Calculated properties

| Crystal | Space group | Method | Remark | Formation energy referenced to the Fm-3m phases of LuN and LaN [meV atom⁻¹] |
|---|---|---|---|---|
| La3LuN4 | No. 221 | PET-OMat-S+D3(BJ) (machine-learned potential) | doubtful: the cell and its end members may not have kept one structure | 116.1 |